Calculated properties

crystal & space group & theory & remark & result \\
\hline
Rh3NiNa3S8 & R-3m & r2SCAN shifted to the HSE06 gap & - & refractive index at long wavelengths 3.15; electronic permittivity 9.90; refractive index at 589 nm 3.59; birefringence at long wavelengths 0.718; birefringence at 589 nm 1.103; onset of direct absorption at 1 per μm 1.37 eV \\
Cs3NaPt2(CN)8·3H2O & C2/c & r2SCAN+rVV10 & - & mean Bader basin volume (H) 2.3 Å³ \\
Ti4AlSb & C2/m & DFT (r2SCAN) & metallic, and in good metals electrons carry most of the heat & bulk over shear modulus 1.75; longitudinal sound speed 6.32 km/s; transverse sound speed 3.60 km/s; mean sound speed 4.00 km/s; Debye temperature 460 K; minimum lattice thermal conductivity 1.1 W/(m K) \\
AlCo4Sc5 & P4/mmm & DFT (r2SCAN) & - & plasma frequency 2.98 eV; rms Fermi velocity 3.47 ×10⁵ m/s; resistivity times mean free path 22.8 ×10⁻¹⁶ Ω m²; lowest plasma frequency 0.61 eV; highest plasma frequency 3.63 eV; resistivity times mean free path along best axis 15.6 ×10⁻¹⁶ Ω m² \\
RhCsF4 & P-1 & r2SCAN + SOC & - & valence spin splitting 0.00 meV; valence spin splitting coefficient α 0.00 eV Å; conduction spin splitting 0.00 meV; conduction spin splitting coefficient α 0.00 eV Å \\
lanthanum gallium oxide & Imma & DFT (r2SCAN) & - & field gradient Vzz (La) -9.63 ×10²¹ V/m²; field gradient's asymmetry (La) 0.69; quadrupole coupling size (La) 47.9 MHz; highest NQR line (La) 9.75 MHz; field gradient Vzz (Ga) -0.56 ×10²¹ V/m²; field gradient's asymmetry (Ga) 0.12 \\
Ca2Rh2Ga3Sn & Cm & DFT (r2SCAN) & - & colour CIELAB (L*) 75; colour CIELAB (a*) 6; colour CIELAB (b*) 4; colour CIELAB (C*) 7 \\
Sn8NiLa4 & Pmm2 & DFT (r2SCAN) & - & states at the Fermi level per eV per atom of its element (La 5d) 0.44; states at the Fermi level per eV per atom of its element (La 4f) 0.061; states at the Fermi level per eV per atom of its element (Ni 3d) 0.35; states at the Fermi level per eV per atom of its element (Sn 5s) 0.022; states at the Fermi level per eV per atom of its element (Sn 5p) 0.27 \\